Calculated properties

When Ag6P2Te7S (Pm) is calculated with GGA-PBEsol, the energy of mixing from Ag3PS4 and Ag3PTe4 in the Pmn21 structure is 8.726 meV/atom.